Computed values

adlayer of EtCp on Al-terminated RuAl(100), slab area 1.61 × 10⁻¹⁴ cm² per cell | r²SCAN+rVV10//rev-vdW-DF2 (remark: not checked against measurements) | E<sub>f</sub> per adsorbate at 0.6 nm⁻² (average, referenced to CH<sub>4</sub>(g) and H<sub>2</sub>(g)): 6.75 eV | E<sub>f</sub> per adsorbate at 1.2 nm⁻² (average, referenced to CH<sub>4</sub>(g) and H<sub>2</sub>(g)): 6.72 eV | E<sub>f</sub> per adsorbate at 1.9 nm⁻² (average, referenced to CH<sub>4</sub>(g) and H<sub>2</sub>(g)): 6.70 eV | E<sub>f</sub> per adsorbate at 2.5 nm⁻² (average, referenced to CH<sub>4</sub>(g) and H<sub>2</sub>(g)): 6.69 eV | E<sub>f</sub> per adsorbate at 3.1 nm⁻² (average, referenced to CH<sub>4</sub>(g) and H<sub>2</sub>(g)): 6.91 eV | E<sub>f</sub> per adsorbate at 4.3 nm⁻² (average, referenced to CH<sub>4</sub>(g) and H<sub>2</sub>(g)): 7.40 eV
WCp2H2 adsorbed on bare Cu(111), adsorbed as the whole molecule, 1.14 per square nanometre | r²SCAN+rVV10 | shortest W-Cu bond length between adsorbate and surface: 3.33 angstrom | shortest H-Cu bond length between adsorbate and surface: 1.81 angstrom | largest change in W–H bond distance upon adsorption: 0.079 angstrom | largest change in W–C bond distance upon adsorption: 0.019 angstrom
gaseous ReOF3, name: trifluorooxorhenium | r²SCAN-D4//ωB97X-D3(BJ) (remark: not checked against measurements) | ionisation energy (vertical): 10.01 eV | adiabatic ionization energy (AIE): 9.45 eV | vertical electron affinity EA_v: 1.79 eV | EA_ad: 2.76 eV | anion vertical detachment energy: 3.17 eV
the gas-phase ion-pair formation e⁻ + GaHCl → GaCl⁺ + H⁻ + e⁻ | r²SCAN-D4//ωB97X-D3(BJ) (remark: not checked against measurements) | 0 K thermochemical limit for the reaction: 10.27 eV